the gas-phase dissociative electron attachment e⁻ + RhCp(cod) → RhCp⁻ + cod, cod: 1,5-cyclooctadiene
functional: ωB97M-V//ωB97X-D3(BJ)
remark: not checked against measurements
thermochemical threshold energy at 0 K: 2.87 eV

the gas-phase dissociative ionization e⁻ + IrOI2 → IrI2⁺ + O + 2 e⁻
functional: ωB97M-V//ωB97X-D3(BJ)
remark: not checked against measurements; a ground state's spin is unsure
thermochemical threshold energy at 0 K: 13.27 eV

electron-induced cleavage of a free Se(CF3)2 molecule into neutral Se(CF3), the CF3⁺ fragment ion and 2 outgoing electrons
functional: r²SCAN-D4//ωB97X-D3(BJ)
remark: not checked against measurements
thermochemical threshold energy at 0 K: 11.69 eV

gas-phase dissociative electron attachment e⁻ + GeHMe2Cl → GeHMeCl + CH3⁻
functional: ωB97M-V//ωB97X-D3(BJ)
remark: not checked against measurements
thermochemical threshold energy at 0 K: 3.34 eV

dipolar dissociation (DD) channel e⁻ + SnHCl → Cl⁻ + [SnH]⁺ + e⁻ (gas phase)
functional: ωB97M-V//ωB97X-D3(BJ)
remark: not checked against measurements
thermochemical threshold energy at 0 K: 7.53 eV

the gas-phase ion-pair formation e⁻ + GeEtCl2 → GeCl2⁻ + C2H5⁺ + e⁻
functional: r²SCAN-D4//ωB97X-D3(BJ)
remark: not checked against measurements
thermochemical threshold energy at 0 K: 7.89 eV

gas-phase dissociative electron attachment e⁻ + NbCl4(NHMe) → NbCl3(NHMe)⁻ + Cl
functional: B2GP-PLYP-D3(BJ)//ωB97X-D3(BJ)
remark: not checked against measurements
thermochemical threshold energy at 0 K: 1.58 eV

gas-phase dissociative ionization e⁻ + Fe(CO)3(NCMe) → Fe(CO)3⁺ + MeCN + 2 e⁻, NCMe: acetonitrile
functional: r²SCAN-D4//ωB97X-D3(BJ)
remark: not checked against measurements
thermochemical threshold energy at 0 K: 9.24 eV

the gas-phase dissociative electron attachment e⁻ + GeCl3(NC4H8) → GeCl2(NC4H8) + Cl⁻, ligand: pyrrolidino
functional: B2GP-PLYP-D3(BJ)//ωB97X-D3(BJ)
remark: not checked against measurements
thermochemical threshold energy at 0 K: 0.28 eV

ionizing collision of an electron with a free GeHF molecule producing GeH + F⁺ + 2e
functional: B2GP-PLYP-D3(BJ)//ωB97X-D3(BJ)
remark: not checked against measurements
thermochemical threshold energy at 0 K: 22.64 eV

gas-phase electron-impact dissociative ionization e + GaClI2 → GaI2⁺ + Cl + 2e
functional: ωB97M-V//ωB97X-D3(BJ)
remark: not checked against measurements
thermochemical threshold energy at 0 K: 11.38 eV

the gas-phase dissociative ionization e⁻ + Ni(NMe2)2 → Ni(NMe2)⁺ + NMe2 + 2 e⁻
functional: B2GP-PLYP-D3(BJ)//ωB97X-D3(BJ)
remark: not checked against measurements; a ground state's spin is unsure
thermochemical threshold energy at 0 K: 9.17 eV

gas-phase ion-pair formation e⁻ + tBuNHNH2 → CH3C(CH2)(CH3)NHNH2⁺ (rearranged) + H⁻ + e⁻, parent molecule: tert-butylhydrazine
functional: PBE0-D3(BJ)//ωB97X-D3(BJ)
remark: not checked against measurements
thermochemical threshold energy at 0 K: 8.23 eV

gas-phase ion-pair formation e⁻ + Ga(allyl)Me → Ga(allyl)⁺ + CH3⁻ + e⁻
functional: r²SCAN-D4//ωB97X-D3(BJ)
remark: not checked against measurements
thermochemical threshold energy at 0 K: 8.54 eV

gas-phase dissociative electron attachment e⁻ + PEt2 → PEt + C2H5⁻
functional: B2GP-PLYP-D3(BJ)//ωB97X-D3(BJ)
remark: not checked against measurements
thermochemical threshold energy at 0 K: 3.05 eV

the gas-phase dissociative ionization e⁻ + As(SiH3)3 → As(SiH3)2⁺ (rearranged) + SiH3 + 2 e⁻
functional: ωB97M-V//ωB97X-D3(BJ)
remark: not checked against measurements
thermochemical threshold energy at 0 K: 10.78 eV

gas-phase dissociative electron attachment e⁻ + TiF(NMe2) → Ti(NMe2) + F⁻
functional: PBE0-D3(BJ)//ωB97X-D3(BJ)
remark: not checked against measurements; a ground state's spin is unsure
thermochemical threshold energy at 0 K: 3.15 eV

gas-phase dissociative ionization e⁻ + 4-ClC6H4NH2 → C6H4Cl⁺ (SMILES Clc1cc[c]cc1) + NH2 + 2 e⁻, parent molecule: 4-chloroaniline
functional: r²SCAN-D4//ωB97X-D3(BJ)
thermochemical threshold energy at 0 K: 12.73 eV

the gas-phase dissociative electron attachment e⁻ + C2F5Br → CF3CFBr⁻ + F, parent molecule: bromopentafluoroethane
functional: r²SCAN-D4//ωB97X-D3(BJ)
remark: not checked against measurements
thermochemical threshold energy at 0 K: 2.81 eV

the gas-phase dissociative ionization e⁻ + RhH(CO) → Rh(CO)⁺ + H + 2 e⁻
functional: r²SCAN-D4//ωB97X-D3(BJ)
remark: not checked against measurements
thermochemical threshold energy at 0 K: 10.86 eV

gas-phase ion-pair formation e⁻ + V(NMe2)4 → V(NMe2)3⁺ + NMe2⁻ + e⁻
functional: PBE0-D3(BJ)//ωB97X-D3(BJ)
remark: not checked against measurements
thermochemical threshold energy at 0 K: 8.38 eV

gas-phase dissociative ionization e⁻ + BMe3(NMe3) → BMe2(NMe3) + CH3⁺ + 2 e⁻
functional: B2GP-PLYP-D3(BJ)//ωB97X-D3(BJ)
remark: not checked against measurements
thermochemical threshold energy at 0 K: 13.73 eV

gas-phase ion-pair formation e⁻ + MoCl3(NEtMe) → MoCl2(NEtMe)⁺ (rearranged) + Cl⁻ + e⁻
functional: ωB97M-V//ωB97X-D3(BJ)
remark: not checked against measurements
thermochemical threshold energy at 0 K: 7.49 eV

electron-induced cleavage of a free BF3(OH2) molecule into neutral BF3, the H2O⁺ fragment ion and 2 outgoing electrons
functional: PBE0-D3(BJ)//ωB97X-D3(BJ)
remark: not checked against measurements
thermochemical threshold energy at 0 K: 12.72 eV

ionizing collision of an electron with a free OsO3F2 molecule producing OsO2F2 + O⁺ + 2e
functional: ωB97M-V//ωB97X-D3(BJ)
remark: not checked against measurements; far from the other functionals
thermochemical threshold energy at 0 K: 16.82 eV

the gas-phase dissociative ionization e⁻ + Ir(CO)(NH3) → Ir(NH3) + CO⁺ + 2 e⁻
functional: PBE0-D3(BJ)//ωB97X-D3(BJ)
remark: not checked against measurements
thermochemical threshold energy at 0 K: 17.65 eV

dissociative electron capture by gaseous CF3CH2CF3 to give CF3CH2CF2⁻ and atomic fluorine, parent molecule: 1,1,1,3,3,3-hexafluoropropane
functional: PBE0-D3(BJ)//ωB97X-D3(BJ)
remark: not checked against measurements
thermochemical threshold energy at 0 K: 4.09 eV

gas-phase ion-pair formation e⁻ + TaCl3(NEtMe) → TaCl2(NEtMe)⁺ + Cl⁻ + e⁻
functional: r²SCAN-D4//ωB97X-D3(BJ)
remark: not checked against measurements
thermochemical threshold energy at 0 K: 7.47 eV

gas-phase dissociative electron attachment e⁻ + AsHEt → AsH⁻ + C2H5
functional: B2GP-PLYP-D3(BJ)//ωB97X-D3(BJ)
remark: not checked against measurements
thermochemical threshold energy at 0 K: 1.37 eV

the gas-phase ion-pair formation e⁻ + RuOBr2 → RuOBr⁺ + Br⁻ + e⁻
functional: PBE0-D3(BJ)//ωB97X-D3(BJ)
remark: not checked against measurements; a ground state's spin is unsure
thermochemical threshold energy at 0 K: 8.84 eV

the gas-phase dissociative ionization e⁻ + GaCl2(NSi2H6) → GaCl(NSi2H6) + Cl⁺ + 2 e⁻
functional: PBE0-D3(BJ)//ωB97X-D3(BJ)
remark: not checked against measurements
thermochemical threshold energy at 0 K: 17.19 eV

the gas-phase dissociative electron attachment e⁻ + ICN → CI⁻ + N, parent molecule: cyanogen iodide
functional: CCSD(T)//ωB97X-D3(BJ)
remark: not checked against measurements
thermochemical threshold energy at 0 K: 6.46 eV